Calculated properties

compound	space group	case	method	remark	result
Sn2K2Se5	C2/c	-	mBJ	-	reciprocal of the direction-averaged inverse hole effective mass 1.007 m₀
SnSSe	C2/m	under uniaxial strain of +1% in the [010] direction	PBE	doubtful: the k-points may have missed a band edge, or a crossing of bands	reciprocal of the direction-averaged inverse hole effective mass 0.647 m₀
InAlS3	R3c	+2% biaxial strain in the (0001) plane	PBEsol	-	reciprocal of the direction-averaged inverse hole effective mass 0.692 m₀
Sn3Se5S	-	atomically thin sheet, +1% equibiaxial in-plane strain	PBE	-	reciprocal of the direction-averaged inverse hole effective mass 0.415 m₀; E_strained − E_unstrained 1.720 meV/atom; mean normal membrane stress (tension positive) 0.723 N/m
AlGa3In2P6	P3m1	-	PBEsol	-	reciprocal of the direction-averaged inverse hole effective mass 0.274 m₀
MgTeO4	Cmcm	-	mBJ	doubtful	reciprocal of the direction-averaged inverse hole effective mass 3.382 m₀
VInMg2O6	Cc	-	WC	doubtful	reciprocal of the direction-averaged inverse hole effective mass 2.502 m₀
Bi2Sb2SeTe5	Pm	-	PBE	-	reciprocal of the direction-averaged inverse hole effective mass 0.260 m₀
MnPbCl2I2	-	atomically thin sheet	PBEsol+U	doubtful	reciprocal of the direction-averaged inverse hole effective mass 0.994 m₀
Al4TeSeS2	P3m1	-	LDA	-	reciprocal of the direction-averaged inverse hole effective mass 0.296 m₀
Y3CF5	P-62m	under 2 GPa	r2SCAN	doubtful	reciprocal of the direction-averaged inverse hole effective mass 0.624 m₀
CuBaTeF	P4/nmm	-	LDA	-	reciprocal of the direction-averaged inverse hole effective mass 0.451 m₀
Cd3BeS3Se	R3m	-	RPBE	-	reciprocal of the direction-averaged inverse hole effective mass 0.389 m₀
Hf4ZnCdO10	Amm2	-	LAK	doubtful	reciprocal of the direction-averaged inverse hole effective mass 2.525 m₀
Ba2MgCl4I2	I4/mmm	-	PBEsol	-	reciprocal of the direction-averaged inverse hole effective mass 1.276 m₀
ZnMgSe2	P3m1	-	PBE	-	reciprocal of the direction-averaged inverse hole effective mass 0.357 m₀
GeSiO4	P321	(0001)-plane biaxial strain: +2%	PBE	doubtful	reciprocal of the direction-averaged inverse hole effective mass 2.209 m₀
Li2GeO3 (lithium metagermanate)	Cmc21	ε_biax = +1% in the (010) plane, all other strains zero	r2SCAN	doubtful	reciprocal of the direction-averaged inverse hole effective mass 2.943 m₀
In3GaP4	Amm2	+1.5% biaxial strain in the (001) plane	GLLB-SC	-	reciprocal of the direction-averaged inverse hole effective mass 0.221 m₀
Ag3Na3K2Se4	Cm	(001)-plane biaxial strain: +2%	PBE	doubtful	reciprocal of the direction-averaged inverse hole effective mass 0.844 m₀
Sn2Cs2Cl3Br3	Pmm2	(001)-plane biaxial strain: +1.2%	MS2	-	reciprocal of the direction-averaged inverse hole effective mass 0.145 m₀
M'-YTaO4	P2/c	+1% biaxial strain in the (100) plane	PBE	-	reciprocal of the direction-averaged inverse hole effective mass 1.947 m₀
rhombohedral KNbO3	R3m	-	rSCAN	doubtful	reciprocal of the direction-averaged inverse hole effective mass 1.692 m₀
VMgAsO6	Cm	under uniaxial strain of +1.5% in the [001] direction	r2SCAN	doubtful	reciprocal of the direction-averaged inverse hole effective mass 4.085 m₀